Calculated properties

| Formula | Symmetry | Functional | Bulk modulus [GPa] |
|---|---|---|---|
| CoLa2BaO5 | #71 | r2SCAN+U | 120 |
| Nb2YB6 | #191 | DFT-r2SCAN | 246 |
| AlFe2Si | #123 | DFT-r2SCAN | 238 |
| C17H13AgClN3O4S | P-1 | r2SCAN+rVV10 | 24 |
| Al2Mn2V3 | #166 | DFT-r2SCAN | 115 |
| Sc3Al2B2 | Cmmm | DFT-r2SCAN | 110 |
| Li2NaBO3 | #14 | DFT-r2SCAN | 69 |
| Ir2HfSc | #139 | DFT-r2SCAN | 202 |
| RuMoTaTi | #216 | DFT-r2SCAN | 232 |
| PtB | #164 | DFT-r2SCAN | 212 |
| Sc3CSbN | #164 | DFT-r2SCAN | 116 |
| Cs3Gd(PO4)2 | P21 | DFT-r2SCAN | 40 |
| C4H3KN2O2S | P2/c | r2SCAN+rVV10 | 26 |
| Mg14ZnVO16 | Pmmm | r2SCAN+U | 170 |
| Ga3PtLa2 | #25 | DFT-r2SCAN | 78 |
| AlKP2O7 | #14 | DFT-r2SCAN | 70 |